{"compound": "Sr4ZnGa", "space_group": "P4/mmm", "method": "r2SCAN+rVV10", "stiffness coefficient c11 [GPa]": 43.6, "stiffness coefficient c12 [GPa]": 10.8, "stiffness coefficient c13 [GPa]": 12.8, "stiffness coefficient c33 [GPa]": 32.0, "stiffness coefficient c44 [GPa]": 13.6, "stiffness coefficient c66 [GPa]": 17.5}
{"compound": "KSn2I5", "space_group": "I4/mcm", "method": "r2SCAN+rVV10", "stiffness coefficient c11 [GPa]": 24.4, "stiffness coefficient c12 [GPa]": 12.4, "stiffness coefficient c13 [GPa]": 7.7, "stiffness coefficient c33 [GPa]": 22.9, "stiffness coefficient c44 [GPa]": 8.2, "stiffness coefficient c66 [GPa]": 15.3}
{"compound": "Ti5CoPd4", "space_group": "Pmm2", "method": "r²SCAN", "stiffness coefficient c11 [GPa]": 224, "stiffness coefficient c12 [GPa]": 87.6, "stiffness coefficient c13 [GPa]": 148, "stiffness coefficient c22 [GPa]": 230, "stiffness coefficient c23 [GPa]": 144, "stiffness coefficient c33 [GPa]": 225}
{"compound": "NbMoB3", "space_group": "Cmcm", "method": "r²SCAN", "stiffness coefficient c11 [GPa]": 504, "stiffness coefficient c12 [GPa]": 205, "stiffness coefficient c13 [GPa]": 188, "stiffness coefficient c22 [GPa]": 572, "stiffness coefficient c23 [GPa]": 143, "stiffness coefficient c33 [GPa]": 613}
{"compound": "Ca2CoGa2", "space_group": "C2/m", "method": "r²SCAN", "stiffness coefficient c44 [GPa]": 34.9, "stiffness coefficient c55 [GPa]": 26.1, "stiffness coefficient c66 [GPa]": 36.2, "stiffness coefficient c15 [GPa]": -7.8, "stiffness coefficient c25 [GPa]": 6.4, "stiffness coefficient c35 [GPa]": -6.8}
{"compound": "HoRh3C", "space_group": "Pm-3m", "method": "r²SCAN", "stiffness coefficient c11 [GPa]": 337, "stiffness coefficient c12 [GPa]": 159, "stiffness coefficient c44 [GPa]": 82.5}
{"compound": "SrAg2CoF8", "space_group": "P1", "method": "r2SCAN+U", "stiffness coefficient c24 [GPa]": -6.8, "stiffness coefficient c25 [GPa]": 10.8, "stiffness coefficient c26 [GPa]": 2.8, "stiffness coefficient c34 [GPa]": 1.7, "stiffness coefficient c35 [GPa]": 4.1, "stiffness coefficient c36 [GPa]": 8.0}
{"compound": "IrS2", "space_group": "Pnma", "method": "r²SCAN", "stiffness coefficient c44 [GPa]": 62.6, "stiffness coefficient c55 [GPa]": 92.4, "stiffness coefficient c66 [GPa]": 84.2}
{"compound": "Ni3Si", "space_group": "Pmmn", "method": "r²SCAN", "stiffness coefficient c44 [GPa]": 82.9, "stiffness coefficient c55 [GPa]": 3.2, "stiffness coefficient c66 [GPa]": 84.3}
{"compound": "HfAlGe", "space_group": "Cmcm", "method": "r²SCAN", "stiffness coefficient c11 [GPa]": 205, "stiffness coefficient c12 [GPa]": 64.8, "stiffness coefficient c13 [GPa]": 130, "stiffness coefficient c22 [GPa]": 146, "stiffness coefficient c23 [GPa]": 63.9, "stiffness coefficient c33 [GPa]": 208}
{"compound": "CuPdTeO6", "space_group": "C2/c", "method": "r²SCAN", "stiffness coefficient c11 [GPa]": 279, "stiffness coefficient c12 [GPa]": 119, "stiffness coefficient c13 [GPa]": 81.0, "stiffness coefficient c22 [GPa]": 324, "stiffness coefficient c23 [GPa]": 78.1, "stiffness coefficient c33 [GPa]": 172}
{"compound": "C18H16N2", "space_group": "P-1", "method": "r2SCAN+rVV10", "stiffness coefficient c24 [GPa]": -8.8, "stiffness coefficient c25 [GPa]": 1.4, "stiffness coefficient c26 [GPa]": -1.2, "stiffness coefficient c34 [GPa]": -3.8, "stiffness coefficient c35 [GPa]": -9.1, "stiffness coefficient c36 [GPa]": 2.9}
{"compound": "Y6Sn2SbTe3", "space_group": "C2/m", "method": "r2SCAN+rVV10", "stiffness coefficient c11 [GPa]": 139, "stiffness coefficient c12 [GPa]": 20.3, "stiffness coefficient c13 [GPa]": 23.2, "stiffness coefficient c22 [GPa]": 109, "stiffness coefficient c23 [GPa]": 55.6, "stiffness coefficient c33 [GPa]": 105}
{"compound": "Ba2CuZrS5", "space_group": "Cmc21", "method": "r2SCAN+rVV10", "stiffness coefficient c44 [GPa]": 10.8, "stiffness coefficient c55 [GPa]": 39.2, "stiffness coefficient c66 [GPa]": 32.3}
{"compound": "LaRh2As2", "space_group": "C2/m", "method": "r²SCAN", "stiffness coefficient c46 [GPa]": 2.2}
{"compound": "MnPt4Al3", "space_group": "R-3m", "method": "r²SCAN", "stiffness coefficient c11 [GPa]": 293, "stiffness coefficient c12 [GPa]": 160, "stiffness coefficient c13 [GPa]": 131, "stiffness coefficient c33 [GPa]": 231, "stiffness coefficient c44 [GPa]": 35.7, "stiffness coefficient c14 [GPa]": -33.9}
{"compound": "CaMn4O6", "space_group": "P21", "method": "r2SCAN+U", "stiffness coefficient c11 [GPa]": 236, "stiffness coefficient c12 [GPa]": 85.4, "stiffness coefficient c13 [GPa]": 82.8, "stiffness coefficient c22 [GPa]": 225, "stiffness coefficient c23 [GPa]": 103, "stiffness coefficient c33 [GPa]": 253}
{"compound": "AuVS2", "space_group": "P63/mmc", "method": "r²SCAN", "stiffness coefficient c11 [GPa]": 123, "stiffness coefficient c12 [GPa]": 14.4, "stiffness coefficient c13 [GPa]": 58.8, "stiffness coefficient c33 [GPa]": 412, "stiffness coefficient c44 [GPa]": 30.3}
{"compound": "Pd5GeSb", "space_group": "P4/mmm", "method": "r²SCAN", "stiffness coefficient c11 [GPa]": 214, "stiffness coefficient c12 [GPa]": 145, "stiffness coefficient c13 [GPa]": 129, "stiffness coefficient c33 [GPa]": 216, "stiffness coefficient c44 [GPa]": 50.2, "stiffness coefficient c66 [GPa]": 70.3}
{"compound": "Ca2CrWO6", "space_group": "P-1", "method": "r2SCAN+U", "stiffness coefficient c45 [GPa]": 2.3, "stiffness coefficient c46 [GPa]": 3.1, "stiffness coefficient c56 [GPa]": -5.3}
{"compound": "MgSn2As2", "space_group": "R-3m", "method": "r2SCAN+rVV10", "stiffness coefficient c11 [GPa]": 107, "stiffness coefficient c12 [GPa]": 40.3, "stiffness coefficient c13 [GPa]": 32.6, "stiffness coefficient c33 [GPa]": 79.4, "stiffness coefficient c44 [GPa]": 37.1, "stiffness coefficient c14 [GPa]": -9.7}
{"compound": "NbH10C4OS2Cl3", "space_group": "P1", "method": "r2SCAN+rVV10", "stiffness coefficient c24 [GPa]": -0.5, "stiffness coefficient c25 [GPa]": 0.0, "stiffness coefficient c26 [GPa]": 1.2, "stiffness coefficient c34 [GPa]": -1.4, "stiffness coefficient c35 [GPa]": -0.9, "stiffness coefficient c36 [GPa]": -0.2}
{"compound": "Ba6Pt2Se", "space_group": "R3", "method": "r²SCAN", "stiffness coefficient c15 [GPa]": 1.6}
{"compound": "W3Mo5", "space_group": "Cmmm", "method": "r²SCAN", "stiffness coefficient c44 [GPa]": 171, "stiffness coefficient c55 [GPa]": 122, "stiffness coefficient c66 [GPa]": 123}
{"compound": "ScMgRh2", "space_group": "P4/mmm", "method": "r²SCAN", "stiffness coefficient c11 [GPa]": 224, "stiffness coefficient c12 [GPa]": 97.4, "stiffness coefficient c13 [GPa]": 98.1, "stiffness coefficient c33 [GPa]": 225, "stiffness coefficient c44 [GPa]": 65.8, "stiffness coefficient c66 [GPa]": 72.1}
{"compound": "Co5Pt2", "space_group": "C2/m", "method": "r²SCAN", "stiffness coefficient c44 [GPa]": 129, "stiffness coefficient c55 [GPa]": 80.6, "stiffness coefficient c66 [GPa]": 129, "stiffness coefficient c15 [GPa]": -36.0, "stiffness coefficient c25 [GPa]": 2.6, "stiffness coefficient c35 [GPa]": 38.6}
{"compound": "Zr3NbC4", "space_group": "R-3m", "method": "r²SCAN", "stiffness coefficient c11 [GPa]": 494, "stiffness coefficient c12 [GPa]": 123, "stiffness coefficient c13 [GPa]": 132, "stiffness coefficient c33 [GPa]": 488, "stiffness coefficient c44 [GPa]": 195, "stiffness coefficient c14 [GPa]": -12.8}
{"compound": "Fe2ScSnO6", "space_group": "P1", "method": "r2SCAN+U", "stiffness coefficient c11 [GPa]": 318, "stiffness coefficient c12 [GPa]": 159, "stiffness coefficient c13 [GPa]": 131, "stiffness coefficient c22 [GPa]": 299, "stiffness coefficient c23 [GPa]": 124, "stiffness coefficient c33 [GPa]": 256}
{"compound": "Ba8AgGa2", "space_group": "C2/m", "method": "r²SCAN", "stiffness coefficient c44 [GPa]": 11.4, "stiffness coefficient c55 [GPa]": 6.5, "stiffness coefficient c66 [GPa]": 11.9, "stiffness coefficient c15 [GPa]": -1.8, "stiffness coefficient c25 [GPa]": -0.6, "stiffness coefficient c35 [GPa]": -2.0}
{"compound": "HfTi3O8", "space_group": "P-1", "method": "r²SCAN", "stiffness coefficient c11 [GPa]": 336, "stiffness coefficient c12 [GPa]": 55.1, "stiffness coefficient c13 [GPa]": 148, "stiffness coefficient c22 [GPa]": 231, "stiffness coefficient c23 [GPa]": 146, "stiffness coefficient c33 [GPa]": 374}
{"compound": "Ti8ZnBi2", "space_group": "C2/m", "method": "r²SCAN", "stiffness coefficient c46 [GPa]": -2.0}
{"compound": "Ce2AlGe6", "space_group": "C2/m", "method": "r²SCAN", "stiffness coefficient c44 [GPa]": 52.6, "stiffness coefficient c55 [GPa]": 51.9, "stiffness coefficient c66 [GPa]": 47.9, "stiffness coefficient c15 [GPa]": 1.4, "stiffness coefficient c25 [GPa]": 0.9, "stiffness coefficient c35 [GPa]": -2.7}